Computed values

| Compound | Case | Functional | Remark | Infrared intensity (per cell, field normal to the surface) [km/mol] |
|---|---|---|---|---|
| hydroxylated α-cristobalite SiO2(101) (single silanols, 4.9 OH/nm²) | band of the O-H stretch of OH bonded to Si and Zr (one mode per cell) at the reacting site before the step Zr-O-H* + HfCl4 → Zr-O-HfCl3* + HCl (earlier: ZrCl4 binds at O-H and loses Cl as HCl, then H2O replaces the grafted group's Cl with OH, releasing HCl (three times)), cell area 1.6 nm² | r2SCAN+rVV10 | not checked against measurements | 13 |